Computed values

LC-ωPBE run on In dangling bond on an In atom backed by two As and two O, near the interface of Al2O3 with In-terminated InAs(001), 1.0 Å into the InAs from interface 1, the upper cation-terminated (001) face of InAs against Al2O3, total charge 0, reaction: In• + HF → In-F + H (remark: one path at one site in one model; the released atom ends up bonded, not free; an end point may not be fully relaxed; may include a change elsewhere in the stack; a carrier stays in the bands, so the reacting atoms have another charge; not checked against measurements) finished: backward barrier = 0.48 eV
harmonic transition-state theory on rev-vdW-DF2 run on loss of one O atom from adsorbed HCOOH to the Mo(321) surface, leaving CHOH* and O*, at an iodine precoverage of 5.4 atoms per nm², slab cell with a surface area of 1.11 nm² (remark: this method missed its lab check on clean surfaces' barriers; the layer rearranges into a higher form than its reference, and a lower one may exist) finished: log10 of the rate constant of the forward reaction in s⁻¹ at 200 °C = 10.9, log10 of the rate constant of the forward reaction in s⁻¹ at 300 °C = 11.3, log10 of the rate constant of the forward reaction in s⁻¹ at 400 °C = 11.5, common logarithm of the rate constant of the back reaction in s⁻¹ per site, at 300 °C and unit coverages = 2.3
r2SCAN+rVV10 run on tetragonal P4mm PbZr0.5Ti0.5O3(001) slab between two Ir-terminated IrAl(001) contacts held at the same potential, 17 cation planes thick, ending in (Zr,Ti)O2, ordered alloy, CsCl-type IrAl strained to fit the film, abrupt single-domain model (remark: the same calculation in HSE06 missed its lab check; the electrode is strained by up to 5.7%; sensitive to the k-mesh; carriers spilled into the film in r2SCAN+rVV10, so barriers and fields reflect a pinned band edge, not the interface) finished: n-type Schottky barrier with polarisation pointing away from the interface = 1.15 eV, electron barrier Φe at the interface with positive bound polarization charge = -0.24 eV, φBp at the interface where P points from the electrode into the film = 1.68 eV, Schottky barrier for holes ΦBp (P toward the contact) = 3.06 eV
rev-vdW-DF2 run on amorphous InGaZnO4 surface model (OH coverage = 6.9 nm⁻²), band of the symmetric Si-Cl stretch of Cl bonded to Si (mixed with the Si-Si stretch of Si bonded to three Cl and Si; the highest in wavenumber of 3 such; one mode per cell) at the reacting site before the step O-H* + O-Si(SiCl3)Cl2* → (O)2Si(SiCl3)Cl* + HCl (earlier: Si2Cl6 binds at O-H and loses Cl as HCl; SiCl3 = trichlorosilyl), 1.2 nm² per periodic cell (remark: one small patch, and a learned potential made the glass) finished: average interatomic distance in the bonds that stretch = 2.067 Å
r2SCAN+rVV10//rev-vdW-DF2 run on reaction Ru(cymene)(tmm)* → Ru(cymene)* + tmm* on Ru(0001) precovered with 5.0 H per nm², 1.59 nm² cell, cymene: p-cymene, tmm: trimethylenemethane (remark: the same calculation in rev-vdW-DF2 missed its lab check on clean surfaces' barriers; the search may have missed a lower arrangement of the layer; any barrier to entering the layer is left out; DFT didn't follow the whole path) finished: Ea,app (from the gas-phase reactant) = -1.08 eV
r2SCAN run on O vacancy with added NH near the interface of amorphous La2O3 on amorphous SiO2, at a depth of 1.8 Å in amorphous La2O3 from interface 1 (remark: one site in one model; the defect moves or rebonds away from this site; a lower structure may be missing; not checked against measurements) finished: E_bind relative to a free NH radical (EF = EV + Eg/2 in amorphous La2O3, positive if exothermic) = 3.10 eV
RPBE on r2SCAN geometries run on amorphous TiN with one added Sb atom, largest interstitial voids as initial sites, relaxed, arithmetic mean over sites (remark: the same calculation in r2SCAN missed its lab check; a learned potential made the glass; other atoms move most in some hops; some hops don't start from their lowest state; the glass settled further at some sites; single hops understate the barrier to diffusion) finished: lowest single-hop migration barrier = 1.68 eV
HSE06-D3(BJ)//r2SCAN+rVV10 run on α-cristobalite SiO2(101) with 4.9 Q3 silanols per nm², etch step (*CH2)SiF2(CH3) + HF(g) + H2O(g) → *CH3 + H2O(g) + SiF3(CH3)(g) (HF breaking the last Si-C back bond, with H2O as the proton's relay), 1.63 nm² slab cell (remark: r2SCAN+rVV10 missed its lab check on barriers) finished: activation energy from the adsorbed state = 2.10 eV, ETS − E_separated reactants = 0.87 eV, ETS − E_products(ads) = 2.93 eV
DD-PBE0 on HSE06 geometries run on monoclinic zirconium oxide in P21/c, No. 14, zirconium-site molybdenum, charge -1, spin 3/2, about C1 symmetry, nucleus: O with 3 Zr at 2.14 to 2.25 Å and 1 Mo at 2.16 Å, 2.16 Å from the atom with the most spin finished: isotropic hyperfine interaction with the oxygen-17 nucleus = 1.33 MHz, uniaxial hyperfine constant b of the oxygen-17 nucleus (A∥ = a + 2b) = 1.07 MHz, ¹⁷O quadrupolar coupling constant CQ = -1.57 MHz, Voronoi spin population of the atom = 0.059 electrons
PBE0-D3(BJ)//ωB97X-D3(BJ) run on bimolecular gas-phase exchange MoHF5 + BH3 → MoH2F4 + BH2F (remark: not checked against measurements; a species has a lower, rearranged form) finished: ΔrH(298 K) = -96.6 kJ/mol
r2SCAN with half a core hole run on amorphous InGaZnO_x (In/Ga/Zn molar ratio 3/1/1), O atom (neighbours In at 2.09 Å (which has 6 O), In at 2.10 Å (5 O), In at 2.29 Å (6 O), In at 2.29 Å (5 O)), quenched sample no. 8, free of defects, convolved with a 1 eV broadening function, energies calibrated on the observed peak of ZnO (remark: such values missed their lab check; a learned potential made the glass) finished: E_onset (O K-edge, σ = 0.25 Mb) = 531.34 eV, E_centroid (O K-edge XAS, 528–548 eV) = 538.36 eV, energy position of peak 1 of 3 in the O K-edge X-ray absorption near-edge structure = 533.4 eV, E_peak (O K-edge XAS, 2nd of 3 peaks) = 536.0 eV, O K-edge photoabsorption peak location (no. 3 of 3) = 538.7 eV
PBEsol ΔSCF on r2SCAN geometries run on amorphous layers of HfO2 and SiO2 between TiN(001) contacts with 1.7 × 10¹⁴ cm⁻² of additional oxygen, N atom (bonded to 6 Ti at 2.09 to 2.17 Å; 2.9 Å from the defect's centre; 2.1 Å into the electrode from the electrode's outer plane against the amorphous HfO2) at O on N's site (in the electrode's outer plane against the amorphous HfO2) in a stack (remark: atoms' shifts narrowly missed their lab check; one small model of the interface; the stack has a lower, rebuilt form) finished: ΔEB(N 1s) relative to the same atom in the defect-free system = 0.08 eV, N 1s initial-state shift referenced to the same atom without the defect = 0.06 eV, final-state component of the N 1s CLS vs. the same atom in the defect-free cell = 0.02 eV
r2SCAN+rVV10 run on parallel-plate capacitor of wurtzite-type Al0.67Sc0.33N(0001) with both W(110) plates grounded, 8 cation planes thick, ordered alloy with zigzag chains of the rarer cation, bcc W strained to fit the film, abrupt single-domain model, with 1 N added for each outermost cation at its top interface, polarized away from the top interface (remark: not checked against measurements) finished: bulk-averaged out-of-plane polar cation–anion offset Δz_bulk = 0.50 Å
r2SCAN+rVV10 on rev-vdW-DF2 geometries run on (111) face of bare aluminum, ordered monolayer of the phosphonic acid C8H19O3P (R-PO(OH)2 → RPO3* + H2, R = octyl), 4.15 molecules/nm², 2 per cell (remark: this kind of calculation missed its lab check; such changes were mostly too negative; a thicker slab binds a little more weakly) finished: work function shift ΔΦ on coating = -1.20 eV
rev-vdW-DF2 run on (-111) facet of monoclinic HfO2 hydroxylated to 2.3 terminal and 2.3 bridging OH sites per nm², band of the torsion of OH bonded to Hf (mixed with the Hf-O stretch of OH bonded to Hf; one mode per cell) at the reacting site before the step O-H* + AlEt3 → O-AlEt2* + C2H6, 1.3 nm² per periodic cell (remark: such values missed their lab check in r2SCAN+rVV10) finished: harmonic frequency ω = 511 cm^-1
transition-state theory on r2SCAN+rVV10 run on isolated In adatom on H-terminated Si(100)-(2×1) (one H per dimer atom) (remark: this method missed its lab check on barriers; may depend on the cell and k-mesh) finished: surface-diffusion hop rate per path, lowest-barrier direction, 25 °C = 2.6e+07 s⁻¹, surface-diffusion hop rate per path, lowest-barrier direction, 100 °C = 2e+08 s⁻¹, surface-diffusion hop rate per path, lowest-barrier direction, 250 °C = 2.1e+09 s⁻¹, surface-diffusion hop rate per path, lowest-barrier direction, 400 °C = 7.5e+09 s⁻¹